| Crystal | Symmetry | System | Theory | Result |
|---|---|---|---|---|
| K2TiFeO6 | P4mm | - | r²SCAN | unit-cell edge length a 3.607 angstrom; c 10.60 angstrom |
| SrMgHfPt$_{2}$ | No. 119 | substitutional Co impurity at the Pt site (CoPt), 1 in 10 | r²SCAN | unit-cell edge length a 4.363 angstrom; c 11.65 angstrom; ⟨d⟩ from the doped site to its 5 NNs 2.594 angstrom; change in cell volume per atom -1.343 % |